Compound & Space group & System & Functional & Remark & Result \\
\hline
LaRuGe & P4/nmm, tetragonal & - & HISS & - & calculated electronic band gap 0.0 eV \\
ordered Ga$_{0.25}$Al$_{0.75}$P$_{0.75}$As$_{0.25}$ & Pm, monoclinic & neutral antisite Al on the P sublattice (next to 3 Al and 1 Ga), 32-atom cell & WC & doubtful: the moment doesn't fit the electron count, so bands are partly filled on this k-mesh & cell spin magnetic moment 1.488 Bohr magnetons; highest spin magnetic moment among all atomic sites 0.464 Bohr magnetons \\